Calculated properties

PBEsol predicts that a neutral scandium monovacancy (site 2 of 2) in Sc₃S₄ [I4/mmm] (35-site supercell, μ_Sc at the Sc-rich limit) has a formation energy E_f of 3.67 eV. r²SCAN gives KAgReBr3Cl3 [P1] a mean atomic volume of 30.6 Å3/atom. BLYP gives a (100) slab of NiLaGe [P4/nmm] (slab thickness = 6.3 Å) a density of states within about 0.2 eV of the Fermi energy of 1.028 states/eV per atom. r²SCAN predicts that InLa₃Ge [Fmmm] has a density of 6.693 g/cm³, an average nearest-neighbor distance of 3.118 Å, a unit-cell edge length a of 7.439 Å, a b-axis length of 9.666 Å, a unit cell dimension c of 16.68 Å and an average distance from Ge to its 8 nearest neighbors of 3.180 Å.